Computed values

Task: estimate the rSCAN result for Ga4PAsSb2 [Cm].
Answer: mean density of states in a window of roughly ±0.4 eV centred on EF 0.034 states/eV per atom

Task: estimate the PBE+D3(BJ) result for a free-standing 2D crystal of Ce2TeI2 (2L, parallel orientation, I eclipsing I).
Answer: electron work function 3.79 eV

Task: estimate the r2SCAN result for a free-standing 2D crystal of gallium antimonide (bilayer, 180° twist, Sb on top of Sb).
Answer: mean density of states in a window of roughly ±0.2 eV centred on EF 0.390 states/eV per atom

Q: What does r2SCAN give for Li2AgBi [F-43m, cubic]?
A: The mean density of states in a window of roughly ±0.4 eV centred on EF is 0.049 states/eV per atom.